{"formula": "a-InGaZnO4", "case": "O atom (bonded to 2 In and 1 Zn at 1.97 to 2.10 Å), sample 6, generated by quenching, no defect introduced", "xc": "r²SCAN with semicore states", "remark": "such values missed their lab check; a learned potential made the glass", "quadrupole coupling C_Q of ¹⁷O [MHz]": 3.94}